- CaILiTe (R3m): PET-OMat-S+D3(BJ) (machine-learned potential) enthalpy of formation -1.34 eV per atom
- RbScO2 (P63/mmc), at 3 GPa: BEEF-vdW (remark: without LO-TO splitting) ω_max(Γ) 583 cm⁻¹